DFT results

amorphous HfO2 surface at a coverage of 6.7 F atoms per nm², F atom (bonded to Cl; F-Cl 1.65 Å) of intact adsorbed ClF3, surface concentration Γ = 0.84 nm⁻² by PBEsol ΔSCF on r2SCAN+rVV10 geometries (remark: not checked against measurements; one small patch, and a learned potential made the glass; the surface is metastable, as it has a lower form; partly dissociated, with a bond stretched by over 18%; at best metastable, as a reacted form is lower; less sure, as electrons probably drifted into a level that the hole pulls down) → core-level F 1s binding-energy shift (relative to F bonded to Cl in gaseous ClF3, 1.71 Å from its heavy neighbour) -1.04 eV